Simulation summary

- tetragonal ZnGa2GeN4 (I-42m): r²SCAN highest polar longitudinal frequency 785 cm-1
- epsilon-Au3In: r²SCAN rms displacement along one axis at 0 K (Au) 0.041 Å, rms displacement along one axis at 0 K (In) 0.042 Å
- cubic Ba2CoTeO6 (Fm-3m): r²SCAN+U net moment 0.00 μB/atom
- trigonal La2GeI2 (P-3m1): HSE06 + spin-orbit coupling undoped conductivity over relaxation time (a, 300 K) 0.00010 ×10¹⁸ per Ω m s, undoped conductivity over relaxation time (a, 600 K) 0.075 ×10¹⁸ per Ω m s, undoped conductivity over relaxation time (a, 900 K) 0.93 ×10¹⁸ per Ω m s, undoped conductivity over relaxation time (c, 300 K) 2e-05 ×10¹⁸ per Ω m s, undoped conductivity over relaxation time (c, 600 K) 0.011 ×10¹⁸ per Ω m s, undoped conductivity over relaxation time (c, 900 K) 0.10 ×10¹⁸ per Ω m s
- orthorhombic SrCaMgAs2 (Cmc2_1), hole carriers: HSE06 + spin-orbit coupling Seebeck coefficient at 300 K (doping 1e+18 per cm³) 397 μV/K, Seebeck coefficient at 300 K (doping 1e+19 per cm³) 208 μV/K, Seebeck coefficient at 300 K (doping 1e+20 per cm³) 73 μV/K, Seebeck coefficient at 300 K (doping 1e+21 per cm³) 30 μV/K
- cubic Li2PtH6 (Fm-3m): r²SCAN calculated band gap 3.34 eV
- rhombohedral Nb2Ru3Ge2 (R3m): r²SCAN elastic constant (C11) 366 GPa, elastic constant (C12) 160 GPa, elastic constant (C13) 155 GPa, elastic constant (C33) 346 GPa, elastic constant (C44) 84.7 GPa, elastic constant (C14) -5.5 GPa
- MoSeS (P-3m1), at 300 K: r²SCAN+rVV10 frequency below which heat is carried in 100 nm grains (50%) 100 cm-1, frequency below which heat is carried in 100 nm grains (90%) 158 cm-1
- trigonal Cr2UO6 (P-31m): r²SCAN+U (remark: without LO-TO splitting) top optical phonon 728 cm-1
- Ag2Cu2TeO6 (C2/m): HSE electronic permittivity 4.05, refractive index 2.01, birefringence 0.156, reflectance below the gap 0.113, electronic polarisability 18.2 Å³ per formula unit
- monoclinic ordered Ga0.75Al0.25N (Cm): r²SCAN specific heat at 300 K 0.466 J/(g K)
- tetragonal ordered Mg0.75Cd0.25Te (P-4m2), at 300 K: r²SCAN+rVV10 lattice thermal conductivity 6.0 W/(m K), isotopically pure lattice thermal conductivity 6.1 W/(m K), lattice thermal conductivity in 100 nm grains 2.8 W/(m K), lattice thermal diffusivity 5.1 mm²/s, isochoric heat capacity 1.17 MJ/(m³ K), heat capacity weighted anharmonic linewidth percent of frequency 1.2